Simulation summary

We ran r2SCAN meta-GGA on YAl6BN8 in P3m1 and found that its electron band mass is 1.89 m_0. We ran AM05 on H-phase Ti2AlC and found that its D(E) averaged from about 0.2 eV below to about 0.2 eV above E_F is 0.344 states/eV per atom. We ran DFT-LDA on MoRuIrO6 in P-3m1 (P-3m1 order with 0% unlike pairs) and found that its D(E) averaged from about 0.4 eV below to about 0.4 eV above E_F is 0.398 states/eV per atom, its spin polarization ratio near the Fermi energy is -19.04 % and its maximum spin magnetic moment on a single atom is 1.505 μ_B. We ran HSE06 hybrid DFT on TiV5Mo2 in I4/mmm and found that its calculated band gap E_g is 0.0 eV. We ran DFT (PBEsol) on Cu3NbS4 in P-43m (in the unit cell of Cu3VS4) and found that its mean NN distance is 2.308 Å and its mean distance d_avg of the 4 nearest atoms from the Nb site is 2.308 Å. When Au5AgSb in P4/mmm (biaxial ε_∥ = -3%, (100) plane) is calculated with vdW-DF, the D(E) averaged from about 0.2 eV below to about 0.2 eV above E_F is 0.373 states/eV per atom, the energy difference ΔE with respect to the unstrained lattice is 8.127 meV per atom and the mean in-plane stress (negative in compression) is -2.186 GPa. We ran PBEsol+D3(BJ) on P2TeSeS in C2/m (remark: doubtful: it relaxed to a cell whose proportions differ from the given one's by over 8%) and found that its electron band mass is 0.16 m_0. We ran TASK on C6H2F2N2O in P212121 and found that its electron band mass is 4.43 m_0. When BaAgLiSe2 in Cmme is calculated with SevenNet-l3i5+D3(BJ) (machine-learned potential), the lowest zone-center optical phonon frequency (negative if imaginary) is -195.1 cm-1. We ran HSE06 hybrid DFT on RbPbP in P63mc and found that its heat of formation is -0.3 eV per atom. We ran DFT (PBEsol) on YHfNO2 in I212121 (at p = 10 GPa) and found that its calculated band gap E_g is 2.4 eV. We ran r2SCAN meta-GGA on double perovskite NaLa2TaO6 ((001)-plane biaxial strain: -1.5%, cell clamped out of plane) and found that its energy difference ΔE with respect to the unstrained lattice is 6.030 meV per atom and its mean in-plane stress (negative in compression) is -4.484 GPa. When Rh2Al3 in P-3m1 is calculated with TM, the heat of formation is -0.7 eV per atom. We ran DFT (PBEsol) on ZrNi2Cu3 in P6/mmm (remark: doubtful: the average over energy may be far from the value at the Fermi level itself, and can even change the other way) and found that its D(E) averaged from about 0.2 eV below to about 0.2 eV above E_F is 0.573 states/eV per atom. When Be8HfTa3 in Fmmm is calculated with DFT (PBEsol), the heat of formation is -0.2 eV per atom. We ran HSE06 hybrid DFT on CaIrPb2 in Cmcm (biaxial ε_∥ = -2%, (001) plane) and found that its atomic volume is 24 Å3/atom. When Y6N5F in C2/m is calculated with optB88-vdW (remark: doubtful: it includes the strain energy of another functional's geometry), the heat of formation is -2.4 eV per atom. When HgZn5Se2Te4 in P3m1 is calculated with HSE06 hybrid DFT, the heat of formation is -0.6 eV per atom. We ran SevenNet-l3i5 (machine-learned potential) on Fe10SnGe in C2/m and found that its bulk modulus B is 128 GPa. When Ta2Mo2S7Te in P3m1 (uniaxially strained by -1% along [1-100]) is calculated with rev-vdW-DF2, the atomic volume is 19 Å3/atom. When CeGaO3 in Pm-3m is calculated with DFT (PBEsol), the net magnetic moment μ is 0.2 μB per atom. When Hf5Al2N3 in R-3m is calculated with PET-MAD-S 1.6 (machine-learned potential), the heat of formation is -1.3 eV per atom. When Bi3S4 in R-3m (biaxial ε_∥ = -0.8%, (0001) plane) is calculated with r2SCAN+D3(BJ), the lattice strain Δd/d_0 of the (0001) planes is 1.159 %. We ran DFT (PBEsol) on LaTaN2O in Fmmm (biaxial ε_∥ = +0.5%, (100) plane) and found that its energy difference ΔE with respect to the unstrained lattice is 0.899 meV per atom and its mean in-plane stress (negative in compression) is 2.540 GPa. When CoCu5 in P2/m (in the unit cell of AlCu5) is calculated with MACE-MPA-0 (machine-learned potential), the bulk modulus B is 106 GPa. We ran PET-MAD-S 1.6 (machine-learned potential) on Hf2TaC2N in Imm2 (remark: without LO-TO splitting) and found that its ω_max(Γ) is 616 cm-1. When TaGeSe2 in P63/mmc is calculated with HSE06 hybrid DFT, the atomic volume is 22 Å3/atom. When VAu2 in C2/m is calculated with DFT (PBEsol), the D(E) averaged from about 0.4 eV below to about 0.4 eV above E_F is 0.853 states/eV per atom. When CuAl2-type FeGe2 (uniaxially strained by +0.75% along [001]) is calculated with PET-OMat-S (machine-learned potential), the atomic volume is 15 Å3/atom. We ran PET-OMat-S (machine-learned potential) on InSnBi in Fddd and found that its heat of formation is 0.1 eV per atom. When Zr3SSe3Te2 in P3m1 (+1.2% biaxial strain in the (0001) plane) is calculated with HSE06+D3(BJ) (remark: doubtful), the calculated lowest direct bandgap is 0.594 eV. We ran DFT (PBEsol) on In3Sb2As in I4/mmm (+1.6% uniaxial strain along [110]) and found that its atomic volume is 26 Å3/atom.